Simulation summary

## hydrolysis of the Si–O bond of Si(OSiH3)2(CH3)-OSiH3 (a low-k organosilicate cluster model) in aqueous solution, +3 explicit H2O, pure H2O, associative
DLPNO-CCSD(T)/CBS//B3LYP-D4 plus ωB97M-V/SMD solvation results
remark: this method missed its lab check
Gibbs energy barrier at 25 °C (largest rise from the reactants or any minimum reached first): 128.6 kJ/mol
log10 of the Eyring rate per bond in s⁻¹ (25 °C, in pure water): -9.7